DFT results

compound, system, theory, remark, shortest bond length O-Mo [Å], longest bond length O-Mo [Å], bond length O-Al (to the adsorbate) [Å]
Mo(110) with half a monolayer of O adsorbed at three-fold hollows in a (2×1) pattern, "surface O atom (bonded to 3 Mo, and to Al of the adsorbate; 0.2 Å above the adsorbate-free surface's top heavy atom; one of 2 alike) beside reacted AlMe2(OiPr) (split into C4H10AlO (on Mo and O) and CH3 (on Mo)), areal coverage of 0.89 per square nanometer", r2SCAN+rVV10, other products may be lower, 2.06, 2.37, 1.81